- TaIrCo4 (space group F-43m), (001) biaxial strain, ε = +1.5%: HSE06 hybrid DFT theoretical band gap 0.00 eV
- Ta2CoAl3 (space group R-3m): EAM (force field) (remark: doubtful: it relaxed to a cell whose proportions differ from the given one's by over 8%; without LO-TO splitting) highest zone-center phonon 453 cm-1